Computed values

1. SrCrF6 (R-3m): mBEEF formation energy -3.28 eV/atom
2. Ag2 Ba1 Pb1 S1 Se3 (Cm, No. 8): MACE-MPA-0 (machine-learned potential) lowest optical phonon at the zone centre (negative if imaginary) 16.44 cm⁻¹